DFT results

We ran GGA-PBEsol on 2H-CuAlO2 (P63/mmc) (-1.5% uniaxial strain along [0001]) (remark: doubtful) and found that its uniaxial stress σ (positive in tension) is -8.071 GPa.